First-principles data

bare amorphous InGaZnO4, F atom (bonded to Ga of the surface; F-surface Ga 1.75 Å) of reacted NF3 (split into NO (with O from the slab, on O), F (on In and Zn) and 2 × F (on Ga)), coverage 0.86 per nm² | HSE06 ΔSCF on r2SCAN+rVV10 geometries (remark: its lab check passed, but had no case like this; one small patch, and a learned potential made the glass; other products may be lower) | F 1s XPS peak position on a binding-energy scale zeroed at the adsorbate-free surface's vacuum level and calibrated with one measured line 689.98 eV
bare TiN(100), F atom (bonded to Ti of the surface; one of 2 alike) of reacted octafluorocyclobutane (split into C4F6 (on Ti) and 2 × F (on Ti)), coverage 0.86 per nm² | PBEsol ΔSCF on r2SCAN+rVV10 geometries (remark: its lab check passed, but had no case like this; other products may be lower) | F 1s XPS peak position on a Fermi-referenced binding-energy scale calibrated with one measured line 683.93 eV
hydroxylated (001) surface of anatase TiO2 with 4.7 terminal OH groups per nm², F atom (in F5Mo; bonded to Mo, and to Ti of the surface; F-Mo 2.21 Å, F-surface Ti 1.92 Å) of reacted MoF6 (split into F5MoO (with O from the slab, on Ti) and F (on Ti)), adsorbate coverage of 0.78 per nm² | PBEsol ΔSCF on r2SCAN+rVV10 geometries (remark: its lab check passed, but had no case like this; the real surface's full reconstruction is left out; other products may be lower) | F 1s XPS peak position on a binding-energy scale zeroed at the adsorbate-free surface's vacuum level and calibrated with one measured line 690.66 eV
bare NiAl(110), F atom (bonded to 2 Al of the surface) of reacted SF6 (split into F3S (on Ni) and 3 × F (on Al)), coverage 1.08 per nm² | RPBE ΔSCF on r2SCAN+rVV10 geometries (remark: its lab check passed, but had no case like this; other products may be lower) | F 1s XPS peak position on a Fermi-referenced binding-energy scale calibrated with one measured line 684.76 eV
hydroxylated monoclinic HfO2(-111), with 2.3 terminal OH and 2.3 bridging OH per nm², F atom (bonded to Cl, and to Hf of the surface) of intact adsorbed ClF3, coverage 0.76 per nm² | r2SCAN ΔSCF on r2SCAN+rVV10 geometries (remark: its lab check passed, but had no case like this; partly dissociated, with a bond stretched by over 18%; at best metastable, as a reacted form is lower; less sure, as electrons probably drifted into a level that the hole pulls down) | F 1s XPS peak position on a binding-energy scale zeroed at the adsorbate-free surface's vacuum level and calibrated with one measured line 690.91 eV
bare, unpassivated (0001) surface of the α polymorph of Al2O3, F atom (bonded to B, and to Al of the surface) of intact adsorbed BF3, adsorbate coverage of 0.73 per nm² | HSE06 ΔSCF on r2SCAN+rVV10 geometries (remark: its lab check passed, but had no case like this; partly dissociated, with a bond stretched by over 18%) | F 1s XPS peak position on a binding-energy scale zeroed at the adsorbate-free surface's vacuum level and calibrated with one measured line 691.89 eV
dimerized Si(100) (2×1) with a monolayer of H, one on each dimer atom, F atom (in F4S, which has no bond to the surface; bonded to S; F-S 1.56 Å; one of 2 alike) of reacted SF6 (split into F4S (with no bond to the surface) and 2 × F (on Si)), adsorbate coverage of 0.85 per nm² | HSE06 ΔSCF on r2SCAN+rVV10 geometries (remark: its lab check passed, but had no case like this; other products may be lower; less sure, as electrons probably drifted into a level that the hole pulls down) | F 1s XPS peak position on a binding-energy scale zeroed at the adsorbate-free surface's vacuum level and calibrated with one measured line 693.15 eV
β-Si3N4(0001) with 6.0 NH2 and 6.0 NH per nm², F atom (in F4H2NW; bonded to W) of the adsorbed product of the step N-WF5* + NH3 → N-WF4(NH2)* + HF (earlier: WF6 binds at N-H and loses F as HF), coverage 0.67 per nm² | r2SCAN ΔSCF on r2SCAN+rVV10 geometries (remark: its lab check passed, but had no case like this; the product may have lower forms) | F 1s XPS peak position on a binding-energy scale zeroed at the adsorbate-free surface's vacuum level and calibrated with one measured line 687.36 eV